Simulation summary

Q: What does vdW-DF2 give for a neutral missing tantalum atom in SnTaTi2 (#131) (periodic cell with 32 atoms)?
A: The density of states within about 0.4 eV of the Fermi level is 1.373 states/eV per atom.